ordered SnTe0.8Se0.2 in #139 was studied in r2SCAN+rVV10, where its mean Bader basin volume V_Bader of Sn equals 25.4 Å3, its mean Bader basin volume V_Bader of Te equals 37.0 Å3 and its mean Bader basin volume V_Bader of Se equals 32.6 Å3.
C14H18O2 in #2 was studied in r2SCAN+rVV10, where its C 2p orbital occupancy per atom equals 2.9, its band center ε_2p − E_VBM of occupied C states equals -4.67 eV, its H 1s orbital occupancy per atom equals 0.7, its band center ε_1s − E_VBM of occupied H states equals -5.01 eV, its O 2p orbital occupancy per atom equals 4.6 and its band center ε_2p − E_VBM of occupied O states equals -3.43 eV.
Y3RhIr2Zn3 in #189 was studied in DFT (r2SCAN), where its C_abs/V of a small sphere in water (400–700 nm) equals 14 μm²/μm³ and its C_abs/V of a small sphere in water (700–1350 nm) equals 4.2 μm²/μm³.
Within r2SCAN+U, Cs3AcNp2O9 in #164 is found to have a Np 6d orbital occupancy per atom of 1.7, a band center ε_6d − E_VBM of occupied Np states of -2.85 eV, a Np 5f orbital occupancy per atom of 3.5, a band center ε_5f − E_VBM of occupied Np states of -1.35 eV, an O 2p orbital occupancy per atom of 4.7 and a band center ε_2p − E_VBM of occupied O states of -1.67 eV.
Within r2SCAN+rVV10, Zr2TaTe6 in C2/m (remark: metallic, and in good metals electrons carry most of the heat) is found to have a K/μ of 1.39, a P-wave velocity VP of 2.89 km s⁻¹, a transverse elastic wave velocity vt of 1.75 km s⁻¹, a mean sound velocity vm of 1.93 km s⁻¹, a TD of 186 K and a minimal lattice thermal conductivity (k_min) of 0.37 W/(m·K).
Within DFT (r2SCAN), EuAgP4O12 in #14 is found to have a mean atoms-in-molecules (AIM) charge on Ag of 0.80 e, a mean atoms-in-molecules (AIM) charge on Eu of 2.28 e, a mean atoms-in-molecules (AIM) charge on P of 3.88 e and a mean atoms-in-molecules (AIM) charge on O of -1.55 e.
Sr2ZrO2S2 in I4/mmm was studied in r2SCAN shifted to the HSE06 gap, where its static refractive index n(0) equals 2.19, its electronic contribution to the dielectric constant equals 4.80, its refractive index at 589 nm equals 2.28, its optical birefringence (λ → ∞) equals 0.118, its birefringence value (Δn) at λ = 589 nm equals 0.149 and its Abbe value equals 18.
Within r2SCAN+U+rVV10, FePa6Cl15 in #139 is found to have a cell volume per atom of 30 A^3/atom.
Within r2SCAN+rVV10, RbKSn2Br6 in #146 is found to have an enthalpy of formation of -1.3 eV atom⁻¹.
NbRhPd2 in I4/mmm was studied in DFT (r2SCAN), where its density of electronic states at εF equals 0.46 per eV per atom.
GaPaV2O8 in #65 was studied in DFT (r2SCAN), where its enthalpy of formation equals -2.8 eV atom⁻¹.
In2UBr2Cl4 in #12 was studied in r2SCAN+U shifted to the HSE06 gap, where its n (λ = 589 nm, E at 41° to c) equals 1.91, its b-axis refractive index at 589 nm equals 1.93 and its index of refraction at 46° to the a-axis for a wavelength of 589 nm equals 2.03.